First-principles data

Task: estimate the r2SCAN result for Sn on Ga's site with added H near the interface of amorphous Al2O3 on β-Ga2O3(-201) (0.5 Å into β-Ga2O3 from interface 1) (remark: one site in one model; not checked against measurements).
Answer: H binding energy at fixed charge state q = +1 (free-atom reference, positive = bound) 1.13 eV, binding energy (positive if bound) relative to a free H atom (Fermi level at the VBM of β-Ga2O3) 4.40 eV and binding energy (positive if bound) relative to a free H atom (Fermi level at mid-gap of β-Ga2O3) 2.89 eV

Task: estimate the rev-vdW-DF2 result for the band of the skeletal bend at CH bonded to two C and Ru (mixed with the bend of CH bonded to two C and Ru; skeletal bend at Ru bonded to five C and two O; the higher in wavenumber of 2 such; one mode per cell) at the reacting site before the step O-Ru(C5H5)* + HCOOH → O-Ru(O2CH)* + CpH (earlier: RuCp2 binds at O-H and loses Cp as CpH) on (101) surface of α-cristobalite SiO2 with 4.9 Q³ silanols/nm² (cell covering 1.6 square nanometres) (remark: not checked against measurements).
Answer: IR intensity per cell with the field normal to the surface 1.3 km/mol

Task: estimate the HSE06 (partly with r2SCAN force constants) + T-matrix and Boltzmann transport result for a P interstitial in zinc-blende GaAs (q = -1, n_def = 1 × 10²⁰ cm⁻³, no scattering by free carriers) (remark: the same calculation in r2SCAN missed its lab check on dopants that give free carriers; the defect's scattering is probably a little low; from a small supercell, whose images affect the defect strongly).
Answer: suppression of the phonon thermal conductivity at 300 K 56 % and 1/κ_defective − 1/κ_pristine at 300 K 28 m K/kW

Task: estimate the HSE06 result for a defect pair of substitutional Mg on the Al site and substitutional Ca on the Al site in wurtzite AlN (P6_3mc, hexagonal) (charge -1, spin 1/2, about Cs symmetry, nucleus: N with 4 Al at 1.86 to 1.91 Å, 2.8 Å from the atom with the most spin, mean of 2 alike).
Answer: ¹⁴N Fermi contact hyperfine constant 4.04 MHz, ¹⁴N anisotropic hyperfine constant b (A∥ = a + 2b) 2.75 MHz, ¹⁴N nuclear quadrupole coupling constant 0.13 MHz, η_Q 0.43, spin density integrated over the atom's Voronoi cell 0.046 electrons and PAW-sphere s spin population of the atom 0.002 electrons

Task: estimate the LAK on r2SCAN geometries result for an O atom (bonded to 3 In; to 4 In without the defect; 2.69 Å from the defect) at an O vacancy holding one H (charge -1; as H on metal; the missing O was bonded to 3 In; nearest metals In at 1.8 Å, In at 2.0 Å, In at 3.0 Å, In at 3.5 Å and Zn at 3.5 Å) in amorphous In-Zn oxide (In:Zn = 2:1) (remark: such values missed their lab check; a learned potential made the glass; it may ionize in a larger cell; metals trap two of the electrons, and in HSE06 such forms are almost never as stable as charge +1; includes a lasting rearrangement of the glass; the sign means little, as η is near 1).
Answer: ¹⁷O quadrupolar coupling constant C_Q -5.17 MHz

Q: What does DD-PBE0 on HSE06 geometries give for a defect pair of a N interstitial and substitutional Ti on the Hf site in monoclinic HfO2 (P2_1/c, monoclinic) (charge 0, spin 1/2, about C1 symmetry, nucleus: Ti with 7 O at 1.94 to 2.54 Å and 1 N at 2.04 Å, part of the defect, 2.04 Å from the atom with the most spin) (remark: transition-metal guests' couplings missed their lab check; this charge is never the stable one; the orbital term is left out, and may be large)?
A: The ⁴⁷Ti anisotropic hyperfine coupling b (A∥ = a + 2b) is -0.41 MHz.

Q: What does rev-vdW-DF2 give for the band of the scissor of BH2 bonded to two Ge (one mode per cell) at the reacting site after the step B2H6(g) → BH3* + BH3(g) (at two bonded surface atoms (bare Ge and bare Ge)) on (110)-oriented silicon with hydrogen surface termination outside the reaction site (cell covering 1.3 square nanometres) (remark: not checked against measurements; the product may have lower forms)?
A: The IR intensity per cell with the field normal to the surface is 31 km/mol.

Q: What does HSE06 give for polar orthorhombic (Pca21) Hf0.5Zr0.5O2 with Tb on 6.25% of the cation sites and compensating vacancies on 1.56% of the O sites (cell and ions relaxed to zero stress, single Hf15Zr15Tb2O63 SQS cell, single-domain state, 1 along the long axis, 3 along P measured from the fluorite phase) (remark: not checked against measurements)?
A: The e33 is -1.25 C/m², the e31 is -1.64 C/m², the e32 is -1.51 C/m², the e15 is -0.27 C/m² and the e24 is 0.56 C/m².

Q: What does r2SCAN ΔSCF give for a defect pair of a F interstitial and antisite Si on the C sublattice in 4H-SiC (P6_3mc, hexagonal) (4H polytype, charge +3, on the C site with 4 Si at 1.89 Å, atom: Si with 1 F at 1.72 Å, 1 C at 1.97 Å and 3 Si at 2.17 to 2.56 Å, part of the defect) (remark: such values missed their lab check; the frozen core may make Si's shifts 10 to 20% too large)?
A: The Si 2p core-level binding energy shift relative to the average over Si sites in the perfect crystal is 1.50 eV, the Si 2p initial-state CLS vs. site-averaged Si in the defect-free host is 1.72 eV and the final-state contribution to the Si 2p core-level shift relative to the average over Si sites in the perfect crystal is -0.22 eV.

Q: What does optB88-vdW//rev-vdW-DF2 give for Ni(Me-amd)2 adsorbed on Ni/Si-terminated NiSi(010) (axes b < a < c) (Me-amd: N,N'-dimethylacetamidinate) (remark: the same calculation in rev-vdW-DF2 missed its lab check; the surface itself rearranges; some starts fell apart, so it may be short-lived)?
A: The adsorption energy E_ads (negative = bound) is -4.86 eV and the formation energy relative to Ni(s), CH4(g), NH3(g) and H2(g) is 5.35 eV.

Q: What does PBEsol on r2SCAN+rVV10 geometries give for a shorted capacitor of polar (Pca21) Hf0.5Zr0.5O2 (001) between RuAl(110) electrodes (8 cation planes thick, ordered alloy, CsCl-type RuAl strained to fit the film, abrupt single-domain model, polarization counted from cubic fluorite, with 1/2 O removed and 1/2 F added for each outermost cation at its top interface, polarized toward the top interface) (remark: not checked against measurements)?
A: The n-type Schottky barrier shift at the top interface with respect to the stoichiometric case is 0.52 eV.

Q: What does PBEsol give for B diffusion along the Σ9 (114)[1-10] symmetric tilt grain boundary in bcc Mo (remark: the same calculation in r2SCAN missed its lab check)?
A: The total activation energy for diffusion along [1-10] is 1.93 eV, the total activation energy for diffusion along [22-1] is 3.62 eV, the activation energy in the easiest direction minus the bulk value is 0.69 eV and the effective boundary activation energy with segregation, Q_gb + E_seg, minus the bulk activation energy (lowest-Q direction) is -2.78 eV.

Task: estimate the HISS result for interstitial H near the interface of HfO2 on Ge(001) (7.0 Å into the Ge from interface 1, the upper (001) face of Ge against HfO2, bonded to 2 Ge at charge +1, bonded to 1 Ge at charge -1) (remark: one site in one model; the same calculation in HSE06 missed its lab check).
Answer: U_eff (q = 0) -0.26 eV

Q: What does r2SCAN give for Si replacing In at a full screw dislocation in InP (F-43m, cubic) (Burgers vector 1/2⟨110⟩, line along ⟨110⟩, core structure: glide set, reconstructed with a double period, one defect per 16.7 Å of line) (remark: this method missed its lab check in Si)?
A: The defect–dislocation binding energy for q = +1, positive for attraction is 0.21 eV.

Q: What does r2SCAN+rVV10 give for the reaction La-O + HBr → La-Br + H-O of one molecule with one La-O bond in non-crystalline La2Si2O7 (one 2.41 Å bond, chosen for its low-lying saddle point, between the attacked La (bonded to 7 O) and the leaving O (bonded to 1 Si and 2 La, at 97° and 121° to the bond)) (remark: a learned potential made the glass; other bonds change too; the molecule falls apart with no barrier; the attacked bond doesn't fully break)?
A: The ΔE_ZPE for the reaction (starting from the free gas and the empty glass) is 0.16 eV.

Task: estimate the RPBE result for N diffusion along the coherent interface of Rh(111) with Ru(0001) (domain matching at 1:1 surface unit cells, 0° twist, Ru carrying strains of -0.6% and -0.6%) (remark: the same calculation in r2SCAN missed its lab check; an idealized interface).
Answer: E(substitutional N) − E(most stable N state there) 1.09 eV and ΔE(N_i) relative to the most stable N state there 0.00 eV

Task: estimate the r2SCAN+rVV10 result for the etch step *ReO3 + *Cl → ReO3Cl(g) (the Re is an adatom, and takes Cl from the terrace) on Re(0001) with its terrace covered by 5.7 Cl per nm² (simulation cell with a 1.05 nm² cross-section parallel to the surface) (remark: not checked against measurements).
Answer: reaction energy including product desorption 4.05 eV, ΔE_rxn (to adsorbed products) 0.90 eV, E_des(product) 3.16 eV, energy of reaction forming the adsorbed product, lowest-energy structure found 0.74 eV and product desorption energy, starting from its lowest-energy adsorption mode found 3.31 eV

Q: What does HSE06 on r2SCAN geometries give for an O atom (bonded to 4 In and 1 Zn; 2.88 Å from the defect) at an O vacancy with one H 2.3 Å away (charge -1; as H on metal; the missing O was bonded to 2 In and 1 Ga; the metals nearest to the vacant site are Ga at 1.4 Å, In at 1.8 Å, In at 2.2 Å, Ga at 3.3 Å and Zn at 3.5 Å) in a-InGaZnO4 (cooling rate 3 K/ps) (remark: such values missed their lab check; a learned potential made the glass; metals trap two of the electrons, and in HSE06 such forms are almost never as stable as charge +1)?
A: The ¹⁷O quadrupolar coupling constant C_Q is 2.64 MHz.

Task: estimate the r2SCAN result for an O atom (bonded to 1 Ga and 3 Zn; to 1 Ga and 2 Zn without the defect; 2.82 Å from the defect) at an O vacancy holding one H (charge -1; as H on metal; the missing O was bonded to 3 Ga; nearest metals Ga at 1.5 Å, Ga at 1.7 Å, Ga at 2.1 Å, Zn at 3.6 Å and Ga at 3.6 Å) in amorphous Ga-Zn-O with Ga:Zn = 2:1 (remark: such values missed their lab check; a learned potential made the glass; metals trap two of the electrons).
Answer: ¹⁷O quadrupolar coupling constant C_Q -3.03 MHz and asymmetry parameter η of the electric field gradient tensor 0.78

Task: estimate the r2SCAN ΔSCF on r2SCAN+rVV10 geometries result for a C atom (in C3H7Cl2Si; bonded to 2 H and 2 C) of reacted Si(nPr)Cl3 (split into C3H7Cl2Si (on Cu and O) and Cl (on Cu)) on bare Cu2O(111) (coverage 0.81 per nm²) (remark: its lab check passed, but had no case like this; another termination may be more stable; the surface is metastable, as it has a lower form; includes a rearrangement of the slab; other products may be lower).
Answer: C 1s BE (vs. E_vac of the adsorbate-free surface, one-point calibration to experiment) 290.41 eV

Task: estimate the RPBE on rescaled r2SCAN geometries result for O trapped at a vacancy of Nb in NbSi2 (P6222) (O next to 3 Si, including the vacancy's formation, O taken from H2O with release of H2, removed Nb referred to the pure element) (remark: not checked against measurements).
Answer: solution energy without ZPE correction 4.52 eV and ZPE-corrected solution energy (ZPE from r2SCAN) 4.30 eV

Task: estimate the rev-vdW-DF2 result for solid Bi(C8H18PS2)3 (C8H18PS2 has SMILES CC(C)CP(=S)([S-])CC(C)C) (crystalline molecular solid, P21/c symmetry, primitive-cell Z = 4) (remark: this method missed its lab check on differences between like compounds; this functional's sublimation energies depend on the pseudopotentials).
Answer: E_sub (no ZPE or thermal corrections) 202.4 kJ/mol, sublimation enthalpy at 298 K from the static energy with a −2RT correction 197.4 kJ/mol, static sublimation energy without molecular relaxation 222.9 kJ/mol and single-molecule energy change on optimisation in vacuo from the solid-state geometry -20.5 kJ/mol

Task: estimate the LAK on r2SCAN geometries result for a Ga atom (bonded to 4 O; 3.98 Å from the defect) at an O vacancy holding two H (charge +2; as one H on metal and a hydroxyl; the missing O was bonded to 2 In and 1 Zn; nearest metals In at 1.8 Å, Zn at 2.5 Å, Zn at 2.7 Å, In at 2.8 Å and Zn at 3.2 Å) in amorphous multicomponent oxide with In, Ga and Zn cations in a mole ratio of 2:1:2 (remark: such values missed their lab check; a learned potential made the glass; the structure isn't a minimum in HSE06; includes a lasting rearrangement of the glass).
Answer: ⁷¹Ga quadrupole coupling C_Q (eQV_zz/h) 21.1 MHz

Q: What does ωB97X-D3(BJ) give for the gas-phase ligand exchange NiCp(NO) + AlCl3 → NiCl(NO) + AlCpCl2 (remark: spin-contaminated)?
A: The distance between the newly bonded Ni and Cl atoms in the first product is 2.07 angstrom, the Mayer bond order of the new Ni-Cl bond in the first product is 1.08 and the Hirshfeld charge of Ni in the first product is 0.26 e.

Task: estimate the r2SCAN + one-dimensional multiphonon theory with HSE06 coupling result for a defect pair of an O interstitial and substitutional P on the Si site in β-Si3N4 (total spin moment of 0 μB in the +1 charge state and 1 μB in the 0 charge state, with a metastable structure in the 0 charge state) (remark: the pair isn't bound at some charges; the carrier changes its orbital on the way; from an extrapolated curve; near or past the s-wave limit, so it only shows fast capture; such values missed their lab check badly, and real capture can be far faster).
Answer: direct multiphonon-emission cross section for conduction-band electron capture at 300 K, q = +1 7.1e-13 cm²

Q: What does ωB97M-V/C-PCM//B3LYP-D4 give for the breaking of the Ge-O bond in a cluster model of GeO2, Ge(OH)3-OGe(OH)3, on reaction with H3PO4 in the aqueous phase (no extra explicit H2O, [etchant] = 1 M, associative mechanism) (remark: this method missed its lab check)?
A: The Gibbs energy of activation at 25 °C taken as the largest increase from the reactants or any preceding minimum is 28.3 kJ/mol and the log10 of the Eyring rate constant per bond (s⁻¹) at 25 °C and 1 M etchant is 7.8.

Q: What does RPBE ΔSCF on r2SCAN+rVV10 geometries give for a C atom (bonded to 3 C, and to W of the surface) of intact adsorbed (2,4-dimethylpentadienyl)(ethylcyclopentadienyl)ruthenium on clean W(110) (adsorption density 0.88 nm⁻²) (remark: not checked against measurements; partly dissociated, with a bond stretched by over 18%)?
A: The core-level C 1s binding-energy shift (relative to C bonded to 3 C and Ru in gaseous Ru(EtCp)(dmpd), 1.43, 1.43, 1.51 and 2.15 Å from its heavy neighbours, after adding the adsorbate-free surface's work function) is -1.28 eV.

Q: What does PBEsol give for Ta6/Pt(111) (adsorbed without reacting with the surface) (remark: the same calculation in r2SCAN+rVV10 missed its lab check; a larger cell may hold a lower, longer shape; rests on an intact structure that is metastable against reacting with the surface)?
A: The total energy difference, heaped or upright configuration minus flat-lying configuration is 0.37 eV.

Q: What does r2SCAN + one-dimensional multiphonon theory with HSE06 coupling give for a defect pair of an O vacancy defect and substitutional S on the O site in monoclinic Ga2O3 (3-fold Ga-coordinated O site (mean distance 1.91 Å) and 3-fold Ga-coordinated O site (mean distance 1.91 Å), total magnetic moment 0 μB for q = +2 and 1 μB for q = +1, metastable configuration for q = +2) (remark: one charge is never the lowest (negative U); one vibration describes it poorly; the host also self-traps holes; the repulsion is overstated; such values missed their lab check badly, and real capture can be far faster)?
A: The direct nonradiative multiphonon hole capture cross section at T = 300 K, initial charge state +1 is 2.3e-23 cm².

Task: estimate the HSE06 result for substitutional Ta on the Cd site in cubic CdTe (overall spin moment 0 μB when the defect charge is +3, 1 μB when it is +2).
Answer: charge-state transition level (3+/2+) referenced to the VBM 0.21 eV and charge-state transition level (3+/2+) under the CBM 1.31 eV

Q: What does RPBE give for Zr at the Rh Σ3 (112)[1-10] symmetric tilt GB (fcc) (1 solute atom per 0.71 nm²) (remark: only its sign in r2SCAN was checked against measurements)?
A: The Rice-Wang change in cleavage work per impurity atom (negative when embrittling), impurity left in place on cleavage is 0.07 eV.

Task: estimate the r2SCAN result for migration of the O interstitial in W2C (P-31m, trigonal) (highest-energy transition state of (001) in-plane migration, O with 6 W and 2 C neighbors) (remark: rough, from a coarse k-mesh).
Answer: relaxation volume ΔV_rel 6.9 Å³